First-principles data

- non-crystalline InGaZnO4, O atom (bonded to 1 In, 1 Ga and 1 Zn; 2.76 Å from the defect) at an O vacancy holding one H (charge -1; as H on metal; the missing O was bonded to 1 Ga and 2 Zn; nearest metals Ga at 1.7 Å, Zn at 1.9 Å, Zn at 2.1 Å, Ga at 3.2 Å and Ga at 3.6 Å): DFT (r2SCAN) (remark: not checked against measurements; a learned potential made the glass; it may ionize in a larger cell; metals trap two of the electrons, and in HSE06 such forms are almost never as stable as charge +1; without the cell's charged background, about 0.2 eV higher per unit of positive charge; with the core hole its sign may differ) ΔE_B(O 1s, initial state) with respect to the pristine-film O average -0.04 eV, defect-induced initial-state shift in the O 1s binding energy of the same atom -0.26 eV